Crystal, Symmetry, System, Method, Result
tetragonal GaN₃, #140, -, "r²SCAN with independent particles and HSE06's gap, at long wavelengths", long-wavelength birefringence in the independent-particle approximation 0.362; long-wavelength refractive index (IPA) 2.42
triclinic MnO₅SiTi(110) surface, #2, -, r²SCAN+U, IP 6.68 eV
orthorhombic germanium(II) sulfide, #63, -, "an independent-particle absorption spectrum (r²SCAN+D4, shifted to HSE06's gap)", calculated blueshift of the optical absorption onset from the electronic band gap 0.11 eV; Δn(589 nm) 0.912
MgPtSn, F-43m, -, PBEsol, shear modulus G 34 GPa; elastic modulus (E) 92 GPa
cubic nickel orthogermanate, #227, -, HSE06, calculated E_gap 3.88 eV
tetragonal CoGaInZn(310) surface, #102, without spin polarization, r2SCAN, γ_surf 1.26 J/m²
KNaHg2Sb2Te6, Pmn21, -, r²SCANh, enthalpy of formation -0.46 eV/atom
CaMgSn2O6, R3, -, r2SCAN, bulk modulus B 143 GPa